DFT results

Task: estimate the r2SCAN meta-GGA result for Hf9C6Sb2 (space group C2/m).
Answer: K0 156 GPa

Q: What does HSE06 hybrid DFT give for Sr3Hf2O7 (space group Ccce)?
A: The theoretical Eg is 5.69 eV.

Q: What does r2SCAN meta-GGA give for 2H ε-GaSe?
A: The electron effective mass is 0.15 mₑ.
In experiments on GaSe (hexagonal, P63/mmc), the electron mass is 1.6 m_e (along c).

Task: estimate the the study of doping limits (r²SCAN, against HSE06's band edges) result for zinc-blende BP (space group F-43m).
Answer: p-type dopability limit above the valence band edge -0.94 eV, n-type Fermi-level limit below EC -1.01 eV and larger of the n-type and p-type doping limits -0.94 eV